Computed values

crystal & symmetry & system & method & result \\
\hline
AlAsBiGa & No. 160 & - & vdW-DF-cx & calculated band-gap energy 0.00 eV \\
AlCuTe$_{2}$ & No. 160 & [1$\bar{1}$00] axis strained uniaxially by +1.5% & r2SCAN-L & volume 27.8 Å³/atom \\
NiAs-type AlAs & - & [0001] axis strained uniaxially by -1% & r2SCAN & near-Fermi-level density of states (DOS, window half-width ≈ 0.2 eV) 0.135 states/eV per atom; strain energy 0.766 meV/atom; σ (uniaxial, tension positive) -1.581 GPa \\
Ag2CdGeS4 & I-42m & -2% uniaxial strain along [100] & PET-OMat-S (machine-learned potential) & lowest optical phonon frequency at Γ (imaginary shown as negative) 37.13 cm-1 \\